DFT results

SrBiO(BO3) [C2/m, #12] / DFT-r2SCAN / quadrupole coupling size (Bi): 882 MHz / highest NQR line (Bi): 145 MHz / field gradient Vzz (B): 3.13 ×10²¹ V/m² / field gradient's asymmetry (B): 0.06 / quadrupole coupling size (B): 3.07 MHz / highest NQR line (B): 1.53 MHz
BaIn6Bi2 [P4/mmm, #123] / r2SCAN+rVV10 / quadrupole coupling size (Bi): 564 MHz / highest NQR line (Bi): 94.0 MHz
CuIn [Cmcm, #63] / DFT-r2SCAN / quadrupole coupling size (In): 96.3 MHz / highest NQR line (In): 15.7 MHz
LaMgCu2 [P63/mmc, #194] / DFT-r2SCAN / quadrupole coupling size (Mg): 13.0 MHz / highest NQR line (Mg): 3.90 MHz / field gradient Vzz (Cu): 5.39 ×10²¹ V/m² / field gradient's asymmetry (Cu): 0.00 / quadrupole coupling size (Cu): 28.6 MHz / highest NQR line (Cu): 14.3 MHz
RbBi3O4Cl2 [Amm2] / DFT-r2SCAN / quadrupole coupling size (O): 4.79 MHz / highest NQR line (O): 1.43 MHz
Cu2InGaTe4 [I-4, #82] / r2SCAN+rVV10 / quadrupole coupling size (Ga): 2.04 MHz / highest NQR line (Ga): 1.02 MHz / field gradient Vzz (Te): -25.5 ×10²¹ V/m² / field gradient's asymmetry (Te): 0.69
Ti2PtCu2AuZn2 [P-4m2] / DFT-r2SCAN / quadrupole coupling size (Zn): 2.67 MHz / highest NQR line (Zn): 0.779 MHz
CuAsBr [R-3m, #166] / r2SCAN+rVV10 / quadrupole coupling size (As): 122 MHz / highest NQR line (As): 60.9 MHz / field gradient Vzz (Br): -5.34 ×10²¹ V/m² / field gradient's asymmetry (Br): 0.00 / quadrupole coupling size (Br): 39.8 MHz / highest NQR line (Br): 19.9 MHz
KMnP2Se7 [P1, #1] / r2SCAN+rVV10 / quadrupole coupling size (Mn): 9.09 MHz / highest NQR line (Mn): 2.71 MHz
NaTaS2 [P63/mmc, #194] / DFT-r2SCAN / quadrupole coupling size (Ta): 590 MHz / highest NQR line (Ta): 126 MHz / field gradient Vzz (S): -1.07 ×10²¹ V/m² / field gradient's asymmetry (S): 0.00 / quadrupole coupling size (S): 1.80 MHz / highest NQR line (S): 0.899 MHz
CaLaRh2Al4 [Amm2, #38] / DFT-r2SCAN / quadrupole coupling size (La): 31.7 MHz / highest NQR line (La): 6.72 MHz
CoIrGaAl [P4mm, #99] / DFT-r2SCAN / quadrupole coupling size (Ga): 4.30 MHz / highest NQR line (Ga): 2.15 MHz / field gradient Vzz (Al): 0.20 ×10²¹ V/m² / field gradient's asymmetry (Al): 0.00 / quadrupole coupling size (Al): 0.694 MHz / highest NQR line (Al): 0.208 MHz
C6H14CuN2O5 [C2/c, #15] / r2SCAN+rVV10 / quadrupole coupling size (Cu): 53.6 MHz / highest NQR line (Cu): 27.7 MHz
KSbS2 [C2/c] / r2SCAN+rVV10 / quadrupole coupling size (Sb): 336 MHz / highest NQR line (Sb): 92.9 MHz / field gradient Vzz (S): 12.2 ×10²¹ V/m² / field gradient's asymmetry (S): 0.83 / quadrupole coupling size (S): 20.4 MHz / highest NQR line (S): 11.3 MHz
C6H10N4O8S2Zn [P-1, #2] / r2SCAN+rVV10 / quadrupole coupling size (S): 1.50 MHz / highest NQR line (S): 0.790 MHz
HfVNi2Cu2Al2 [P-4m2, #115] / DFT-r2SCAN / quadrupole coupling size (V): 1.75 MHz / highest NQR line (V): 0.375 MHz / field gradient Vzz (Ni): 0.86 ×10²¹ V/m² / field gradient's asymmetry (Ni): 0.63 / quadrupole coupling size (Ni): 3.36 MHz / highest NQR line (Ni): 1.79 MHz
LiTlMnCl6 [P312, #149] / r2SCAN+U+rVV10 / quadrupole coupling size (Cl): 30.7 MHz / highest NQR line (Cl): 16.0 MHz
Ti2ZnAl3 [Cmmm, #65] / DFT-r2SCAN / quadrupole coupling size (Zn): 10.9 MHz / highest NQR line (Zn): 2.91 MHz
Ru2CrGa [P4/mmm, #123] / DFT-r2SCAN / quadrupole coupling size (Cr): 7.76 MHz / highest NQR line (Cr): 3.96 MHz / field gradient Vzz (Ga): -2.20 ×10²¹ V/m² / field gradient's asymmetry (Ga): 0.07 / quadrupole coupling size (Ga): 9.08 MHz / highest NQR line (Ga): 4.54 MHz
Pt2ZnIn2 [P-3m1, #164] / DFT-r2SCAN / quadrupole coupling size (In): 197 MHz / highest NQR line (In): 32.9 MHz
GeVTe3 [R-3, #148] / r2SCAN+rVV10 / quadrupole coupling size (V): 5.81 MHz / highest NQR line (V): 1.15 MHz / field gradient Vzz (Te): 42.9 ×10²¹ V/m² / field gradient's asymmetry (Te): 0.19
Rb2Sr2NpO6 [C2/m, #12] / r2SCAN+U / quadrupole coupling size (Sr): 66.0 MHz / highest NQR line (Sr): 11.0 MHz
Ca2Pd3Cu [R-3m, #166] / DFT-r2SCAN / quadrupole coupling size (Pd): 198 MHz / highest NQR line (Pd): 56.9 MHz / field gradient Vzz (Cu): -5.13 ×10²¹ V/m² / field gradient's asymmetry (Cu): 0.00 / quadrupole coupling size (Cu): 27.3 MHz / highest NQR line (Cu): 13.6 MHz
BaSrMgTaO6 [F-43m, #216] / DFT-r2SCAN / quadrupole coupling size (O): 1.54 MHz / highest NQR line (O): 0.422 MHz